Within GGA-PBEsol, the (110) face of Y2AuP2O [C2/m] (11.5 Å thin film) is found to have an electron affinity of 3.07 eV.
Within GGA-PBEsol, the (010) face of Ag3BrI2 [Imm2] (20.2 Å thin film) is found to have an electron affinity of 4.34 eV.
The (100) face of RbLi2F3 [Immm] (3.8 Å thin film) was studied in HSE, where its electron affinity equals 0.85 eV.
A sheet of B2NAs [C2] (2 layers) was studied in LDA, where its electron affinity equals 4.10 eV.
Within GGA-PBEsol, the (001) face of ordered In0.5GaAl0.5O3 [C2/c] (10.4 Å thin film) is found to have an electron affinity of 5.18 eV.
The (11-20) face of AuCoS2 [P63/mmc] (6.6 Å thin film) was studied in GGA-PBEsol, where its electron affinity equals 5.25 eV.
Within GGA-PBEsol, the (11-20) surface of Rb3OI [P63/mmc] (11.6 Å film) is found to have an electron affinity of 1.15 eV.
The (010) face of ordered Si0.5Ge0.25Sn0.25 [Fmm2] (hydrogen-terminated film, 9.7 Å thick) was studied in EV93, where its electron affinity equals 3.24 eV.
Within LDA, the (010) face of ordered ZnSe0.5Te0.5 [Cm] (8.3 Å thin film) is found to have an electron affinity of 3.78 eV.
The (100) face of BaMgO2 [P4/nmm] (9.8 Å thin film) was studied in OFR2, where its electron affinity equals 1.15 eV.
The (001) surface of TlZnCl3 [C2/m] (14.6 Å film) was studied in HSE (remark: doubtful: the cell may not be fully relaxed), where its electron affinity equals 2.57 eV.
The (110) face of PbZrF6 [Cmme] (6.2 Å thin film) was studied in GGA-PBEsol, where its electron affinity equals 2.88 eV.
Within HISS, the (100) face of AgZn2AlSe4 [I-42m] (5.8 Å thin film) is found to have an electron affinity of 4.00 eV.
The (100) surface of Cs2NiCl5 [I4mm] (7.2 Å film) was studied in HISS, where its electron affinity equals 5.66 eV.
Within r²SCAN, the (001) surface of VOF [P41212] (7.6 Å film) is found to have an electron affinity of 3.43 eV.
The (010) surface of CuMoO4-III [P-1] (14.5 Å film) was studied in HSE (remark: not the ground state), where its electron affinity equals 5.25 eV.
The (110) face of Al2CS [I-42d] (8.9 Å thin film) was studied in HSE, where its electron affinity equals 3.75 eV.
Within LDA, the (100) face of ordered Ga0.2Al0.8N [I-4] (13.9 Å thin film) is found to have an electron affinity of 5.08 eV.
Within LDA, a sheet of Pt3PdS8 [R-3m] (1 monolayer) is found to have an electron affinity of 5.26 eV.
Within HISS, the (010) face of ScPdP [Pnma] (7.6 Å thin film) is found to have an electron affinity of 3.59 eV.
The (010) face of SrBiO2Cl [P21/m] (8.4 Å thin film) was studied in r²SCAN, where its electron affinity equals 2.04 eV.
Within r²SCAN, the (110) surface of NaPSe3 [C2/m] (12.0 Å film) is found to have an electron affinity of 4.09 eV.
The (001) surface of KGaH2 [Cmcm] (13.5 Å film) was studied in HSE, where its electron affinity equals 2.48 eV.
A Ge(Sn) center in a sheet of SnPtO4 (Ge doping level: 25%) was studied in mBEEF, where its electron affinity equals 5.37 eV.